First-principles data

At the r2SCAN level, intermetallic Au4Zn5 (I4/mmm, tetragonal) shows a volume-normalized absorption cross section of a small nanosphere in water (400–700 nm) of 13 μm²/μm³ and a volume-normalized absorption cross section of a small nanosphere in water (700–1350 nm) of 2.0 μm²/μm³. At the r2SCAN level, Sr2MgWN4 (Pmmn) shows a number of electrons in occupied 5d states per W atom of 3.6, an occupied W 5d band center relative to the valence band maximum of -3.45 eV, a number of electrons in occupied 2p states per N atom of 4.5 and an occupied N 2p band center relative to the valence band maximum of -2.06 eV. At the r2SCAN+rVV10 level, C18H30N8NiO10 (P-1, triclinic) shows a hole mass mh at 7° off the b-axis of 18 m_0 and a mh* (2° from a) of 46 m_0. At the r2SCAN with spin–orbit coupling level, Sr2BiScO6 (strontium bismuth scandium oxide) (R-3, rhombohedral) shows a SOC-induced valence-band spin splitting of 0.00 meV, a linear-in-k valence-band spin-splitting parameter of 0.00 eV Å, a spin splitting of the conduction band of 0.00 meV and a CB spin-splitting coefficient α of 0.00 eV Å. At the r2SCAN+rVV10 level, La4SnBiSe2 (lanthanum tin bismuth selenide) (P2/m, monoclinic) shows a calculated band gap of 0.0 eV. According to r2SCAN, Sr5Bi3O12 (strontium bismuth oxide) (P-1, triclinic) has an elastic constant C44 of 55.8 GPa, an elastic constant C55 of 46.0 GPa, an elastic constant C66 of 63.1 GPa, an elastic constant C14 of -2.6 GPa, an elastic constant C15 of -2.0 GPa and an elastic constant C16 of -4.1 GPa. At the r2SCAN level, intermetallic V3Cr2 (I4/mmm, tetragonal) shows a reflectance at a wavelength of 450 nm of 56 %, a reflectance at a wavelength of 550 nm of 57 %, a reflectance at a wavelength of 633 nm of 57 % and a reflectance at a wavelength of 650 nm of 57 %. At the r2SCAN level, Ba3SrP2N6 (P-3m1, trigonal) (remark: elastically unstable) shows a mass per unit volume of 4.61 g/cm3. According to r2SCAN, intermetallic VRuRhGa (F-43m, cubic) has a number of electrons in occupied 4s states per Ga atom of 1.1, an occupied Ga 4s band centre relative to EF of -7.87 eV, a number of electrons in occupied 4p states per Ga atom of 2.3 and an occupied Ga 4p band centre relative to EF of -4.30 eV. At the r2SCAN level, intermetallic ZrTa2Ga4 (I4/mmm, tetragonal) shows a compression modulus of 152 GPa. According to r2SCAN, intermetallic ThBeSn (P63/mmc, hexagonal) has a Be quadrupolar coupling constant CQ (absolute value) of 0.127 MHz, a highest ν_NQR(Be) of 0.063 MHz, a tin electric field gradient (Vzz) of -1.73 ×10²¹ V/m² and a Sn-site field-gradient asymmetry parameter of 0.00. At the r2SCAN+rVV10 level, WMo2Se4S2 (P3m1, trigonal) shows a tungsten electric field gradient (Vzz) of -19.1 ×10²¹ V/m² and a W-site field-gradient asymmetry parameter of 0.00. According to r2SCAN, intermetallic TiNbMo (I4mm, tetragonal) has a Nb quadrupolar coupling constant CQ (absolute value) of 8.06 MHz, a highest ν_NQR(Nb) of 1.34 MHz, a molybdenum electric field gradient (Vzz) of 1.05 ×10²¹ V/m², a Mo-site field-gradient asymmetry parameter of 0.00, a Mo quadrupolar coupling constant CQ (absolute value) of 0.560 MHz and a highest ν_NQR(Mo) of 0.168 MHz. At the r2SCAN level, intermetallic ScZr2Ni2 (C2/m, monoclinic) shows a width of the photon-energy range with hyperbolic dispersion of 0.00 eV and a mean ε2 over 800–2500 nm (interband only, no Drude term) of 43. According to r2SCAN+U, LaMnTeO6 (C2/c) has a rate of change of the band gap with pressure of -1.2 meV/GPa, a calculated ∂Eg/∂(ln V) of 0.16 eV, a calculated direct band gap deformation potential ∂Eg,dir/∂ln V of 0.20 eV, a d ln μ/d ln V of the magnetic moment μ of 0.17 and a bulk modulus under hydrostatic loading of 133 GPa. At the r2SCAN+U level, Ra2MnNpO6 (radium manganese neptunium oxide) (Fm-3m, cubic) shows a highest ν_NQR(O) of 0.695 MHz.